With DFT-PBE, we obtain for ordered In₀.₂Al₀.₈P (space group R3m, rhombohedral) (+1% [0001] uniaxial strain) an electron effective mass of 0.34 m_e. With DFT-PBEsol, we obtain for Cd5HgTe6 (space group P-3m1) a formation enthalpy of -0.22 eV per atom.